With GGA-PBE, we obtain for Ta2NbSi6 [C222] (+1.6% biaxial strain in the (100) plane) a distance from silicon to the furthest atom in its first coordination sphere of 2.903 angstrom and a strain perpendicular to the (100) plane of -0.644 %.
Calculations on CoPt₃Si₈ [No. 65] (ε_[001] = +3%, uniaxial) with GGA-PBE yield a distance from silicon to the furthest atom in its first coordination sphere of 2.966 angstrom and a mean strain normal to the load axis of -1.064 %.
With GGA-PBE, we obtain for ZrHf₃Si₄ [No. 25] (at 6 GPa) a distance from silicon to the furthest atom in its first coordination sphere of 3.023 angstrom and a relative volume change of -5.349 %.
Calculations on SnSi3O8 [C2] (+1% biaxial strain in the (001) plane) with GGA-PBE yield a distance from silicon to the furthest atom in its first coordination sphere of 1.641 angstrom and a strain perpendicular to the (001) plane of -0.099 %.
With GGA-PBE, we obtain for GeSiN₂O [No. 4] (-1.5% (100) biaxial strain) a distance from silicon to the furthest atom in its first coordination sphere of 1.741 angstrom and a strain perpendicular to the (100) plane of 0.865 %.
With r2SCAN meta-GGA, we obtain for ZrTiSi₄ [No. 59] (+2% (010) biaxial strain) a distance from silicon to the furthest atom in its first coordination sphere of 2.856 angstrom and a strain perpendicular to the (010) plane of -0.979 %.
With r2SCAN meta-GGA, we obtain for Pb2GeSi5 [Cm] (-1% uniaxial strain along [010]) a distance from silicon to the furthest atom in its first coordination sphere of 2.615 angstrom and a mean strain normal to the load axis of 0.237 %.
With r²SCAN+D3(BJ), we obtain for orthorhombic SiSe₂ (+0.75% (001) biaxial strain) a distance from silicon to the furthest atom in its first coordination sphere of 2.281 angstrom and a strain perpendicular to the (001) plane of -0.037 %.
Calculations on SrTiSi₂ [No. 26] (at 4 GPa) with GGA-PBEsol yield a distance from silicon to the furthest atom in its first coordination sphere of 2.607 angstrom and a relative volume change of -6.468 %.
With DFT-LDA, we obtain for Ni2GeSi [Pmc21] a distance from silicon to the furthest atom in its first coordination sphere of 2.736 angstrom.
Calculations on open-framework Si (Si24) (+3% (100) biaxial strain) with GGA-PBEsol yield a distance from silicon to the furthest atom in its first coordination sphere of 2.435 angstrom and a strain perpendicular to the (100) plane of -1.203 %.
Calculations on TiTaVSi₆ [No. 3] (-1% (100) biaxial strain) with r2SCAN meta-GGA yield a distance from silicon to the furthest atom in its first coordination sphere of 3.223 angstrom and a strain perpendicular to the (100) plane of 0.331 %.